Calculated properties

At the LAK level, TaMnIrAl (F-43m) shows a mean electron effective mass of 0.29 m_e.

According to AM05, NiPtTi₂Ge₂ (#160) has a mean electron effective mass of 2.37 m_e.